DFT results

MACE-MPA-0 (machine-learned potential) run on Ta2CoNi5Al4 (No. 139) finished: polycrystalline shear modulus in the Voigt-Reuss-Hill approximation = 78.87 GPa, VRH Young's modulus = 206.5 GPa, maximum phonon frequency at Γ (simulation cell) = 350.5 cm-1, ΔE_mix vs. P4/mmm TaCo3Al2 and P4/mmm TaNi3Al2 = 4.140 meV/atom, polycrystalline Poisson's ratio ν (Hill average) = 0.309, polycrystalline longitudinal elastic wave velocity vl = 5.641 km/s
PET-OMAD-S (machine-learned potential) run on RbKAuBr4 (No. 47) finished: polycrystalline shear modulus in the Voigt-Reuss-Hill approximation = 7.00 GPa, VRH Young's modulus = 17.47 GPa, maximum phonon frequency at Γ (simulation cell) = 189.5 cm-1, ΔE_mix vs. P4/mmm K2AuBr4 and P4/mmm Rb2AuBr4 = 0.711 meV/atom, polycrystalline Poisson's ratio ν (Hill average) = 0.248, polycrystalline longitudinal elastic wave velocity vl = 2.179 km/s
MACE-MPA-0 (machine-learned potential) run on ZrNbIr10 (No. 12) finished: polycrystalline shear modulus in the Voigt-Reuss-Hill approximation = 175.2 GPa, VRH Young's modulus = 446.7 GPa, maximum phonon frequency at Γ (simulation cell) = 208.8 cm-1, ΔE_mix vs. Cmmm NbIr5 and Cmmm ZrIr5 = 6.639 meV/atom, polycrystalline Poisson's ratio ν (Hill average) = 0.275, polycrystalline longitudinal elastic wave velocity vl = 5.416 km/s
PET-OMat-S (machine-learned potential) run on Ta2VO6 (No. 162) finished: polycrystalline shear modulus in the Voigt-Reuss-Hill approximation = 67.86 GPa, VRH Young's modulus = 171.5 GPa, elastic tensor component C11 = 286.1 GPa, elastic tensor component C12 = 126.2 GPa, elastic tensor component C13 = 61.46 GPa, elastic tensor component C33 = 130.5 GPa
PET-MAD-S 1.6 (machine-learned potential) run on La4ZnCd2HgSi4 (No. 5) finished: polycrystalline shear modulus in the Voigt-Reuss-Hill approximation = 36.09 GPa, VRH Young's modulus = 92.42 GPa, maximum phonon frequency at Γ (simulation cell) = 289.6 cm-1, ΔE_mix vs. Imm2 La2ZnCdSi2 and Imm2 La2CdHgSi2 = -1.600 meV/atom, polycrystalline Poisson's ratio ν (Hill average) = 0.281, polycrystalline longitudinal elastic wave velocity vl = 4.242 km/s
GGA-PBEsol run on Cd5S3Te2 (R3m) finished: polycrystalline shear modulus in the Voigt-Reuss-Hill approximation = 15.30 GPa, VRH Young's modulus = 41.68 GPa, elastic tensor component C11 = 74.99 GPa, elastic tensor component C12 = 39.50 GPa, elastic tensor component C13 = 35.56 GPa, elastic tensor component C33 = 83.09 GPa
r²SCAN run on Al3GaNPAs2 (No. 8) finished: polycrystalline shear modulus in the Voigt-Reuss-Hill approximation = 58.30 GPa, VRH Young's modulus = 146.2 GPa, ΔE_mix vs. I-42m Ga4NPAs2 and I-42m Al4NPAs2 = -2.269 meV/atom, polycrystalline Poisson's ratio ν (Hill average) = 0.254, HV (empirical estimate) = 8.803 GPa, polycrystalline longitudinal elastic wave velocity vl = 6.749 km/s
MACE-MPA-0 (machine-learned potential) run on La7Ac (No. 225) finished: polycrystalline shear modulus in the Voigt-Reuss-Hill approximation = 16.53 GPa, VRH Young's modulus = 39.93 GPa, elastic tensor component C11 = 35.88 GPa, elastic tensor component C12 = 16.25 GPa, elastic tensor component C44 = 23.43 GPa, maximum phonon frequency at Γ (simulation cell) = 72.78 cm-1